First-principles data

hexagonal YMnTl (P-62m) by DFT (r2SCAN) => formation energy -0.29 eV atom⁻¹
orthorhombic Cs2NiPt2Se4 (Fmmm) by DD-r²SCANH with spin-orbit coupling => lowest direct band-to-band transition energy minus band gap in DD-r2SCANH 0.00 eV
tetragonal NH4ReO4 (I41/a) by DFT-PBE => crystallographic density Dx 3.58 g cm⁻³, ΔE vs. competing phases -62 meV per atom, crystal binding energy relative to isolated atoms 4.61 eV atom⁻¹ [measured: density 3.97 g/cm³ (298 K)]
tetragonal Ti2CuSb3 (P-4m2) by DFT-PBE => B0 94 GPa
cubic Mn2CoPt (Fm-3m) by DFT (r2SCAN) => net magnetization 2.27 Bohr magnetons per atom
Fe2OBr4 (C2/m) by r²SCAN+U+rVV10 => largest atomic magnetic moment 3.46 μB, magnetization 0.00 T, energy gain of the FM state over the most stable alternative spin configuration -293.7 meV per magnetic atom
orthorhombic silver selenide (Cmc21) by r²SCAN+rVV10 => crystallographic density Dx 8.06 g cm⁻³, ΔE vs. competing phases 20 meV per atom, crystal binding energy relative to isolated atoms 3.12 eV atom⁻¹ [measured: Ag2Se (P212121): cohesive energy 2.91 eV per atom (heats of formation); Ag2Se (orthorhombic, P212121): density 8.237 g/cm³ (293 K, X-ray diffraction)]
cubic Mg4Mo3O13 (P-43m) by DFT-PBE => mean atomic volume 30.5 Å^3/atom